First-principles data

AlGaIn4As6 (P3m1, trigonal), Sn atom occupying an In lattice site (Sn_In) (site 3 of 4), 1 out of 12 by DFT-PBEsol -> calculated E_gap (HOMO-LUMO) 0.000 eV
barium chloride (BaCl2), (001) slab, approximately 9 Å thick, with Br on the outermost Cl sites by optB88-vdW -> CBM depth below vacuum 2.09 eV
WZrC2 (P-6m2, hexagonal), (11-20) slab, film 9.1 angstroms in thickness by DFT-PBEsol -> WF 3.42 eV
Zn3MgO4 (P3m1, trigonal), neutral missing Zn atom (v_Zn) (site 1 of 3), 32 atoms per supercell by WC (remark: doubtful: the moment doesn't fit the electron count, so bands are partly filled on this k-mesh) -> total magnetic moment per cell 1.751 μB, maximum site-projected spin moment 0.225 μB